DFT results

Compound; Space group; System; Theory; Remark; Result; experiment
orthorhombic perovskite potassium niobate; -; starting from the Amm2 structure; DFT (PBEsol); -; "volumetric mass density 4.665 g/cm3; cell parameter a 3.949 angstrom; unit-cell edge length b 5.684 angstrom; lattice parameter c 5.709 angstrom"; density = 4.64 g/cm³ (298 K), a = 4.007 Å (perovskite, on the paper's own axes)
MgHgTe2; R-3m; -; r2SCAN meta-GGA; -; "volumetric mass density 7.188 g/cm3; mean nearest-neighbor separation 3.003 angstrom"; -
InAl2Sb2As; P3m1; -; r2SCAN meta-GGA; -; "volumetric mass density 4.654 g/cm3; mean nearest-neighbor separation 2.601 angstrom; cell parameter a 4.337 angstrom; lattice parameter c 10.67 angstrom; mean distance d_avg of the 4 nearest atoms from the Sb site 2.712 angstrom"; -
CoCuGa3; P3m1; -; DFT (PBE); -; "volumetric mass density 7.549 g/cm3; mean nearest-neighbor separation 2.445 angstrom; cell parameter a 4.123 angstrom; lattice parameter c 4.955 angstrom; mean distance between the Ga site and its first-shell neighbors 2.735 angstrom"; -
La2AuAlSe5; P3m1; -; rev-vdW-DF2; -; "volumetric mass density 6.010 g/cm3; mean nearest-neighbor separation 2.753 angstrom; cell parameter a 4.272 angstrom; lattice parameter c 15.67 angstrom; mean distance d_avg of the 6 nearest atoms from the La site 3.021 angstrom"; -
ZB indium phosphide; -; (110) in-plane biaxial strain of +1.2%; DFT (PBE); -; "volumetric mass density 4.530 g/cm3; mean nearest-neighbor separation 2.583 angstrom; minimum first-shell distance around In 2.583 angstrom; maximum first-shell In–neighbour separation r_max 2.596 angstrom; ε_⊥ (normal to the (110) plane) -0.750 %"; unstrained InP (F-43m): density = 4.79 g/cm³ (theoretical density)
MgLu₂O₄; I4/mmm; -; r2SCAN meta-GGA; -; "volumetric mass density 9.054 g/cm3; mean nearest-neighbor separation 2.003 angstrom; cell parameter a 3.730 angstrom; lattice parameter c 11.56 angstrom; mean distance d_avg of the 9 nearest atoms from the Lu site 2.513 angstrom"; -
TaWO₄; I4̄m2; -; r2SCAN meta-GGA; -; "volumetric mass density 10.55 g/cm3; mean nearest-neighbor separation 1.992 angstrom; cell parameter a 3.983 angstrom; lattice parameter c 8.504 angstrom; mean distance d_avg of the 6 nearest atoms from the Ta site 2.036 angstrom"; -
HfNbAlC; P6̄m2; -; DFT (PBE); -; "volumetric mass density 8.291 g/cm3; mean nearest-neighbor separation 2.400 angstrom"; -
KF; Fm-3m; -; DFT (PBEsol); -; "volumetric mass density 2.578 g/cm3; mean nearest-neighbor separation 2.655 angstrom; cell parameter a 5.309 angstrom; mean distance d_avg of the 6 nearest atoms from the K site 2.655 angstrom"; density = 2.48 g/cm³ (NaCl type, 293 K), a = 5.33 Å
NaCdP; P63mc; -; DFT-LDA; -; "volumetric mass density 3.859 g/cm3; mean nearest-neighbor separation 2.593 angstrom; cell parameter a 4.267 angstrom; lattice parameter c 9.081 angstrom; mean distance d_avg of the 3 nearest atoms from the Cd site 2.480 angstrom"; -
TiNbSi₄; Amm2; -; DFT-LDA; -; "volumetric mass density 4.995 g/cm3; mean nearest-neighbor separation 2.486 angstrom; cell parameter a 3.555 angstrom; unit-cell edge length b 3.500 angstrom; lattice parameter c 13.52 angstrom; mean distance d_avg of the 10 nearest atoms from the Nb site 2.682 angstrom"; -
Mn₃Cu₃AsP₂; P6̄2m; -; DFT (PBE); not the ground state; "volumetric mass density 6.848 g/cm3; mean nearest-neighbor separation 2.382 angstrom; cell parameter a 6.247 angstrom; lattice parameter c 3.532 angstrom; mean distance d_avg of the 12 nearest atoms from the Cu site 2.679 angstrom"; -
In₃PAs₂; P3m1; -; DFT (PBEsol); -; "volumetric mass density 5.335 g/cm3; mean nearest-neighbor separation 2.590 angstrom; cell parameter a 4.255 angstrom; lattice parameter c 10.43 angstrom; mean distance d_avg of the 4 nearest atoms from the In site 2.606 angstrom"; -
TiHf₂O₆; C222; -; DFT (PBEsol); -; "volumetric mass density 4.073 g/cm3; mean nearest-neighbor separation 1.864 angstrom; cell parameter a 6.059 angstrom; unit-cell edge length b 10.25 angstrom; lattice parameter c 6.577 angstrom; mean distance d_avg of the 4 nearest atoms from the Hf site 1.935 angstrom"; -
Li₂PbGeS₄; I4̄; -; DFT (PBEsol); -; "volumetric mass density 3.721 g/cm3; mean nearest-neighbor separation 2.364 angstrom; cell parameter a 5.743 angstrom; lattice parameter c 11.42 angstrom; mean distance d_avg of the 4 nearest atoms from the S site 2.501 angstrom"; Li2PbGeS4 (tetragonal, I-42m): density = 4.244 g/cm³ (173 K, calculated from X-ray cell)
Cd₄SSe₃; P4/mmm; -; r2SCAN+rVV10; -; "volumetric mass density 6.749 g/cm3; mean nearest-neighbor separation 2.760 angstrom; cell parameter a 3.971 angstrom; lattice parameter c 11.21 angstrom; mean distance d_avg of the 6 nearest atoms from the Cd site 2.806 angstrom"; -
calcium carbonate (CaCO₃); R3m; -; DFT (PBE); -; "volumetric mass density 2.784 g/cm3; mean nearest-neighbor separation 1.515 angstrom; cell parameter a 5.021 angstrom; lattice parameter c 8.204 angstrom; mean distance d_avg of the 9 nearest atoms from the Ca site 2.592 angstrom"; CaCO3 (vaterite): density = 2.653 g/cm³ (298 K, X-ray)
TiGe₃C₄; P3m1; -; DFT-LDA; -; "volumetric mass density 5.458 g/cm3; mean nearest-neighbor separation 1.967 angstrom; cell parameter a 3.232 angstrom; lattice parameter c 10.56 angstrom; mean distance d_avg of the 4 nearest atoms from the Ge site 1.972 angstrom"; -
palladium sulfide (PdS); P4₂/mmc; -; DFT (PBEsol); -; "volumetric mass density 6.256 g/cm3; mean nearest-neighbor separation 2.310 angstrom; cell parameter a 3.474 angstrom; lattice parameter c 6.092 angstrom; mean distance d_avg of the 4 nearest atoms from the Pd site 2.310 angstrom"; PdS (P42/m): density = 6.6 g/cm³ (298 K)
iron (Fe); Fm3̄m; -; DFT (PBEsol); -; "volumetric mass density 9.220 g/cm3; mean nearest-neighbor separation 2.423 angstrom; cell parameter a 3.427 angstrom; mean distance d_avg of the 12 nearest atoms from the Fe site 2.423 angstrom"; "a = 3.6 Å (γ (fcc), high-temperature phase); Fe (cubic): density = 7.9 g/cm³"
Ge₂VSbS₅; P3m1; -; rev-vdW-DF2; -; "volumetric mass density 4.351 g/cm3; mean nearest-neighbor separation 2.579 angstrom; cell parameter a 3.749 angstrom; lattice parameter c 15.00 angstrom; mean distance between the S site and its first-shell neighbors 2.625 angstrom"; -
magnesium zirconate (MgZrO₃); P4mm; -; PBE+D3(BJ); -; "volumetric mass density 3.812 g/cm3; mean nearest-neighbor separation 2.010 angstrom; cell parameter a 3.898 angstrom; lattice parameter c 4.688 angstrom; mean distance d_avg of the 5 nearest atoms from the Zr site 2.035 angstrom"; -
MgZnO₂; C2/c; -; DFT (PBE); -; "volumetric mass density 5.115 g/cm3; mean nearest-neighbor separation 2.133 angstrom; cell parameter a 10.51 angstrom; unit-cell edge length b 6.062 angstrom; lattice parameter c 5.259 angstrom; conventional unit-cell parameter β 109.5 °"; -
LiMg₁₄FeO₁₆; P4/mmm; -; DFT (PBEsol); -; "volumetric mass density 3.676 g/cm3; mean nearest-neighbor separation 2.053 angstrom; cell parameter a 8.419 angstrom; lattice parameter c 4.199 angstrom; mean distance d_avg of the 6 nearest atoms from the Fe site 2.055 angstrom"; -
Zr₃Ta₃Sn₄; Amm2; -; DFT (PBE); -; "volumetric mass density 10.12 g/cm3; mean nearest-neighbor separation 2.849 angstrom; cell parameter a 3.708 angstrom; unit-cell edge length b 10.65 angstrom; lattice parameter c 10.73 angstrom; mean distance between the Sn site and its first-shell neighbors 2.991 angstrom"; -
Ga₃InN₄; Pmmm; -; DFT (PBEsol); -; "volumetric mass density 7.680 g/cm3; mean nearest-neighbor separation 2.122 angstrom; cell parameter a 3.055 angstrom; unit-cell edge length b 4.372 angstrom; lattice parameter c 6.151 angstrom; mean distance d_avg of the 6 nearest atoms from the Ga site 2.154 angstrom"; -
Ba₂ZrTiO₆; Fm3̄m; -; DFT (PBE); -; "volumetric mass density 6.029 g/cm3; mean nearest-neighbor separation 2.199 angstrom; cell parameter a 8.250 angstrom; mean distance d_avg of the 12 nearest atoms from the Ba site 2.917 angstrom"; -
Zn2GeSiN4; P21; -; DFT-LDA; -; "volumetric mass density 5.664 g/cm3; mean nearest-neighbor separation 1.830 angstrom; cell parameter a 5.307 angstrom; unit-cell edge length b 5.065 angstrom; lattice parameter c 6.271 angstrom; conventional unit-cell parameter β 90.26 °"; -
SbCrN; P4/nmm; -; DFT (PBE); -; "volumetric mass density 6.273 g/cm3; mean nearest-neighbor separation 2.010 angstrom; cell parameter a 3.375 angstrom; lattice parameter c 8.728 angstrom; mean distance d_avg of the 5 nearest atoms from the Sb site 2.473 angstrom"; -
silver bromide (AgBr); Fm3̄m; -; DFT-LDA; -; "volumetric mass density 7.151 g/cm3; mean nearest-neighbor separation 2.794 angstrom; cell parameter a 5.587 angstrom; mean distance d_avg of the 6 nearest atoms from the Br site 2.794 angstrom"; density = 6.47 g/cm³ (face centered cubic), a = 5.76 Å
LiPd; P-6m2; +3% biaxial strain in the (10-10) plane; DFT (PBEsol); -; "volumetric mass density 6.712 g/cm3; mean nearest-neighbor separation 2.647 angstrom; minimum first-shell distance around Pd 2.647 angstrom; maximum first-shell Pd–neighbour separation r_max 2.824 angstrom; ε_⊥ (normal to the (101̄0) plane) -1.957 %"; -